Calculated properties

## one additional Ru atom in an amorphous SiO₂ network carrying one OH group per six Si atoms, EF at midgap
HSE06 on r²SCAN geometries results
remark: not checked against measurements; the glass is a bond-switching model
most stable charge state: 1 e

## hexagonal gallium(III) nitride, cobalt atom occupying a gallium lattice site, charge -1, spin 3/2, about C3v symmetry, nucleus: Ga with 4 N at 1.91 to 1.97 Å, 3.17 Å from the atom with the most spin, mean of 3 alike
DFT-HSE06 results
remark: the isotropic part lacks core polarization
principal ⁶⁹Ga hyperfine value (smallest in size): 2.17 MHz
principal ⁶⁹Ga hyperfine value (middle in size): 3.09 MHz
principal ⁶⁹Ga hyperfine value (largest in size): 4.49 MHz

## gas-phase dissociative ionization e⁻ + 1,3,5-C6H3F3 → C6H2F3⁺ (SMILES Fc1[c]c(F)cc(F)c1) + H + 2 e⁻, parent molecule: 1,3,5-trifluorobenzene
r²SCAN-D4//ωB97X-D3(BJ) results
thermochemical threshold energy at 0 K: 14.16 eV

## CHC adsorbed on the N termination of epsilon-TaN(101̄1)
RPBE//rev-vdW-DF2 results
remark: the same calculation in rev-vdW-DF2 missed its lab check
formation energy (against CH4(g) and H2(g)): 2.59 eV

## fcc Cu(111) / Pd3Si-terminated Fe2P-type Pd2Si(0001) junction, layers listed bottom to top, 7:1 commensurate supercell, up to 1.7% strain, close-packed directions misaligned by 10° between successive crystals
RPBE results
remark: the same calculation in r2SCAN missed its lab check; an idealized interface
work of adhesion (between the lower Cu and the upper Pd2Si): 1.68 J/m²

## alpha-quartz SiO2 (P3221), Sn on Si's site next to interstitial H, charge +1, atom: O with 1 H at 1.00 Å, 1 Si at 1.71 Å and 1 Sn at 2.09 Å, 1.0 Å from the defect
PBEsol ΔSCF on r²SCAN geometries results
remark: such values missed their lab check
core-level O 1s binding-energy shift (relative to the perfect crystal): 2.89 eV

## HZO (Pc), pair made of an interstitial hydrogen atom and the hafnium vacancy, atomically ordered alloy, global-minimum geometry for each charge state q
DFT-HSE06 results
remark: not checked against measurements
change in formation energy at a hydrostatic volume change of -1.5% (charge -3, Fermi level at the valence band top): 139 meV
change in formation energy at a hydrostatic volume change of +1.5% (charge -3, Fermi level at the valence band top): -142 meV
change in formation energy at -2% biaxial strain in the (001) plane (charge -3, Fermi level at the valence band top): 35 meV
change in formation energy at +2% biaxial strain in the (001) plane (charge -3, Fermi level at the valence band top): -178 meV
change in formation energy at -1% strain under uniaxial stress along [100] (charge -3, Fermi level at the valence band top): -34 meV
change in formation energy at +1% strain under uniaxial stress along [100] (charge -3, Fermi level at the valence band top): 22 meV

## InF₃ (011̄2), reaction In(NMe2)2* + F* → In vacancy + InF(NMe2)2(g) at a top In atom (originally bonded to 6 F), surface area of 1.17 nm² per cell
r²SCAN+rVV10 results
remark: not checked against measurements
desorption energy of the etch product: 4.92 eV

## clean (110) surface of tungsten, reaction hexyne → C6H9* + H* (by C-H scission; hexyne = 3-hexyne), A = 1.13 nm² per cell
RPBE//r²SCAN+rVV10 results
remark: r2SCAN+rVV10 missed its lab check on barriers
activation barrier (from the adsorbed state): 0.54 eV
transition-state energy (relative to the separated reactants): -2.43 eV

## α-germanium monotelluride (R3m), hafnium atom occupying a germanium lattice site, at the chemical-potential limit giving the lowest formation energy, Δμ(Hf) = -2.86 eV, Δμ(Ge) = 0 eV (elemental references)
r²SCAN+rVV10 with HSE06 band edges results
remark: not checked against measurements
formation energy with Fermi level at valence band top (charge +2): 1.14 eV
formation energy with Fermi level in mid gap: 1.86 eV

## reaction Ir(EtCp)(cod)* + O* → Ir(cod)* + cyclo[C(CH2CH3)(O)CHCHCHCH]* on Ir(111) precovered with 5.0 O per nm², 1.61 nm² cell, cod: 1,5-cyclooctadiene
optB88-vdW//rev-vdW-DF2 results
remark: the same calculation in rev-vdW-DF2 missed its lab check on clean surfaces' barriers; only an estimate, as no saddle converged; the clean surface's cell may differ in width; DFT didn't follow the whole path; the clean surface's value is doubtful
energy of the transition state less that on the clean surface, both relative to the gas: 1.49 eV

## S located at the Σ5 (001) twist grain boundary of fcc Cu, A = 0.64 nm² per solute
DFT-r2SCAN results
remark: only its sign was checked against measurements
Rice-Wang change in the work of separation per solute atom (negative if embrittling) (solute left where the cleavage finds it): -1.58 eV
change in the work of separation per area (solute left where the cleavage finds it): -0.40 J/m²

## dissociation of adsorbed HCO into adsorbed CH and O on Mo/Si-terminated tetragonal MoSi₂(110)
harmonic transition-state theory on rev-vdW-DF2 results
remark: this method missed its lab check on barriers
log10 of the forward rate constant in s⁻¹ (200 °C): 8.9
log10 of the forward rate constant in s⁻¹ (300 °C): 9.6
log10 of the forward rate constant in s⁻¹ (400 °C): 10.2
log10 of the backward rate constant in s⁻¹ (300 °C, per site at unit coverages): -3.1

## bare TiN(100) surface, Cl atom (bonded to Ta) of intact adsorbed TaCl5, θ = 0.86 nm⁻²
r²SCAN on r²SCAN+rVV10 geometries results
remark: a charge-transfer final state, so the main line may lie higher
Bader charge of Cl (with the core hole, counting its charge): 0.01 e
adsorbate's gain of Bader electrons with the core hole (which overstates the charge transfer): 0.84

## Mg-Ti co-doped wurtzite GaN with 8.33% Mg and 8.33% Ti on the cation sites, zero pressure, one Ga₄₀Mg₄Ti₄N₄₈ SQS
r²SCAN+rVV10 results
remark: this method missed its lab check
optical permittivity perpendicular to c: 5.61
optical permittivity along c: 5.85

## gas-phase reaction SiH3(NiPr2) → SiH3(NHiPr) + propene
ωB97M-V//PBE0-D3(BJ) results
remark: not checked against measurements
reaction enthalpy at 298 K: 63.0 kJ/mol
Gibbs energy of reaction at 298 K and 1 bar: 6 kJ/mol
Gibbs energy of reaction at 500 K and 1 bar: -33 kJ/mol
Gibbs energy of reaction at 700 K and 1 bar: -72 kJ/mol

## gas-phase dissociative ionization e⁻ + tBuOH → tBu + OH⁺ + 2 e⁻, parent molecule: tert-butanol
r²SCAN-D4//ωB97X-D3(BJ) results
thermochemical threshold energy at 0 K: 16.71 eV

## CH_S in free-standing monolayer 1T-SnS₂
r²SCAN+rVV10 results
remark: a lower bound, as the guest's own compounds aren't counted; not checked against measurements
formation energy when neutral (Sn-rich, with C from graphite and H from H2 gas): 2.72 eV
formation energy when neutral (S-rich, with C from graphite and H from H2 gas): 3.41 eV

## a-In–Ga–Zn–O with cation ratio In:Ga:Zn = 1:3:2, In atom (bonded to 6 O; 3.25 Å from the defect) at interstitial H (charge -1; as a hydroxyl; nearest metals Ga at 2.4 Å, Ga at 2.5 Å, Ga at 2.5 Å, Ga at 2.7 Å and In at 3.3 Å)
HSE06 on r²SCAN geometries results
remark: such values missed their lab check, which had only other elements; a learned potential made the glass; it may ionize in a larger cell; metals trap two of the electrons, and in HSE06 such forms are almost never as stable as charge +1
quadrupole coupling C_Q of ¹¹⁵In: -282 MHz

## RuO₄ adsorbed at the bare (001) face of β-Mo₂N, associative (non-dissociative) adsorption at 0.69 nm⁻²
vdW-DF2 results
remark: the same calculation in r2SCAN+rVV10 missed its lab check; partly dissociated, with a bond stretched by over 18%; the surface is metastable, as it has a lower form
adsorption energy (negative if bound): -8.18 eV

## TaN(001)/amorphous Al₂O₃/TaN(001) with an excess of 4.8 O atoms nm⁻², Ta atom (bonded to 6 N at 2.15 to 2.27 Å; 4.4 Å into the electrode from the electrode's outer plane) in a stack
PBEsol ΔSCF on r²SCAN geometries results
remark: atoms' shifts narrowly missed their lab check; one small model of the interface; the stack has a lower, rebuilt form
difference of the Ta 4f binding energy from that of gaseous TaF5 (the solid's counted from the Fermi level, and the gas's from the vacuum level): -11.27 eV
core-level Ta 4f binding-energy shift (relative to the mean line inside the electrode): 0.01 eV
initial-state part of the Ta 4f shift (relative to the mean line inside the electrode): 0.01 eV
final-state (screening) part of the Ta 4f shift (relative to the mean line inside the electrode): 0.00 eV

## gas-phase reaction Ge(OtBu)4 + NH3 → Ge(NH2)(OtBu)3 + tBuOH
transition-state theory on ωB97M-V//PBE0-D3(BJ) results
remark: not checked against measurements; the barrier from the reactants' complex may be much higher
log10 of the rate per molecule in s⁻¹ under 100 Pa of the co-reactant (200 °C): -10.4
log10 of the rate per molecule in s⁻¹ under 100 Pa of the co-reactant (300 °C): -8.1
log10 of the rate per molecule in s⁻¹ under 100 Pa of the co-reactant (400 °C): -6.5

## the aqueous conversion of [Ag(C3H2O4)(H2O)2]⁻ (roughly seesaw, singlet, ligand bound by 2 carboxyl O) to [Ag(C3H2O4)(H2O)2]⁻ (T-shaped, singlet, ligand bound by 1 carboxyl O), ligand, in any protonation state: malonate
PBE0-D3(BJ)/SMD//B3LYP-D4 with no outer waters results
remark: not checked against measurements
standard Gibbs energy change at 25 °C: 0.0 kJ/mol

## 180° domain wall on (010) in ferroelectric orthorhombic Pca2_1 HfO₂ with Si substituted for Hf at the wall, with the tetragonal pattern reversed and the polar layers in register, which is locally Pbca, at +1% biaxial strain across the polar axis, charge 0, defect at (0, 0, 0) of the non-polar parent's cell, one defect per 53 Å² of wall, wall moving with oxygen crossing the cation plane
PBEsol on r²SCAN+rVV10 geometries results
remark: not checked against measurements; a lower path may be missing
barrier for the wall to step through the defect (easier direction): 0.732 eV
barrier for the wall to step through the defect (harder direction): 1.171 eV
highest overall climb for the wall to pass the defect (easier direction): 1.323 eV
highest overall climb for the wall to pass the defect (harder direction): 1.324 eV

## NH on CoSi(100) with mixed Co/Si termination, in-plane cell area 1.17 nm²
optB88-vdW//rev-vdW-DF2 results
remark: not checked against measurements
mean formation energy per adsorbate (0.9 per nm², against NH3(g) and H2(g)): -0.19 eV
mean formation energy per adsorbate (3.4 per nm², against NH3(g) and H2(g)): -0.08 eV
mean formation energy per adsorbate (5.1 per nm², against NH3(g) and H2(g)): -0.04 eV
mean formation energy per adsorbate (6.8 per nm², against NH3(g) and H2(g)): 0.01 eV
mean formation energy per adsorbate (10.2 per nm², against NH3(g) and H2(g)): 0.15 eV

## the gas-phase abstraction Ir(MeCp)(cod) + CH3 → Ir(cyclo[C(CH2)CHCHCHCH])(cod) + CH4, cod: 1,5-cyclooctadiene
r²SCAN-D4//ωB97X-D3(BJ) results
remark: the same calculation in ωB97M-V missed its lab check on transition metals' reaction enthalpies
reaction enthalpy at 298 K: -60.8 kJ/mol

## the D022 Al3Nb(112) / 7 atomic planes of N-terminated rock-salt TiN(111) / D022 Al3Nb(112) junction, listed from the bottom up, matched at 3:10:3 surface cells, strained by up to 3.1%, each crystal's close-packed rows turned from the last one's by 28° then 28°, the two leads aligned
r²SCAN + Landauer transport results
remark: this method missed its lab check on sharp joins of pure metals; an idealized interface; sensitive to the cell, as the crystal has few channels; a lower structure may exist
specific resistance: 22.6 fΩ m²
mean electron reflection probability: 69.3 %
Landauer conductance per area: 0.03069 ×10¹⁵ S/m²

## antipolar o-Hf₀.₅Zr₀.₅O₂ (Pbca) with 6.25% La cation substitution compensated by 1.56% vacancies on the O sublattice, in-plane lattice fixed to the polar phase's (001) plane at +3% biaxial strain, most stable orientation of this phase, one Hf₁₅Zr₁₅La₂O₆₃ special quasirandom structure
r²SCAN+rVV10 results
remark: not checked against measurements
energy relative to the polar Pca21 film: -22.8 meV per formula unit

## Co (single atom) / free-standing 1L h-BN with tetravacancy (1 B + 3 adjacent atoms missing)
rev-vdW-DF2 on r²SCAN+rVV10 geometries results
remark: the same calculation in r2SCAN+rVV10 missed its lab check
binding energy (at its deepest site, against the free atom, positive if bound): 3.20 eV
energy relative to an adatom on the pristine sheet (at its deepest site): -2.65 eV

## amorphous Si₃N₄ surface with 4.3 NH₂ nm⁻² and 4.3 NH nm⁻², reaction N-H* + Ru(dmpd)2 → N-Ru(dmpd)* + Hdmpd (Ru(dmpd)2 = bis(2,4-dimethylpentadienyl)ruthenium) at a full inhibitor layer of acetylacetone (enol) (bound by Hacac + NH2* → C5H7O2* + NH3; 3.4 per nm²), less one molecule per cell,, A = 1.16 nm² per cell
rev-vdW-DF2//r²SCAN+rVV10 results
remark: not checked against measurements; a higher saddle may lie on the way; its edge-sharing tetrahedra may be unusually reactive; one patch of a glass that a learned potential made; the slab has a lower form
transition-state energy (relative to the separated reactants): 1.95 eV
activation barrier (from the adsorbed state): 2.75 eV
shift of the transition-state energy by the inhibitor (inhibited less uninhibited surface, each at its best site): 1.57 eV

## Al-doped 3C-SiC (F-43m) with 3.7% of the C sites substituted (1.8×10²¹ cm⁻³), neutral dopants in a periodic supercell, undoped r2SCAN lattice parameters, without SOC
DFT-r2SCAN results
remark: not checked against measurements; one dopant per cell can't show mixed charge states
number of free carriers per dopant in the host's bands: 0.00

## Mg in place of Al paired with Hf in place of Al at the 180° domain wall on (21-30) in wurtzite AlN, an IDB* with a kink every 2½ cells, whose step moves those kinks, charge 0, defect at (0.333, 0.667, 0) and (-0.667, -0.333, 0) of the non-polar parent's cell, one defect per 82 Å² of wall
r²SCAN+rVV10 results
shortest bond of Hf (in its preferred domain): 1.97 Å
Bader charge of Hf (in its preferred domain): 2.32 e